At the HSEsol level, Rh6NiPt (space group Cmmm) (remark: doubtful: a missing or small moment may come from starting with too little spin, or none) shows an E_mix (ref. Rh3Ni and Rh3Pt, both I4/mmm) of -12.79 meV/atom.